Calculated properties

r2SCAN+D3(BJ) predicts that Y$_2$Bi$_2$Se$_3$Te$_3$ [Cm, monoclinic] (-4.5% (100) biaxial strain) has a cell volume per atom of 29.5 Å^3/atom. SevenNet-0 (machine-learned potential) gives InGa$_2$AlO$_6$ [R3, rhombohedral] (remark: without LO-TO splitting) an ω$_{max}$(Γ) of 645 cm-1. PBEsol predicts that Pb$_2$ZrTiO$_6$ [I4/m, tetragonal] (+2.4% (001) biaxial strain) has a computed bandgap energy of 2.05 eV. r2SCAN gives a two-dimensional (2D) nanosheet of WMoS$_3$Te (remark: doubtful) a CBM depth below vacuum of 4.47 eV.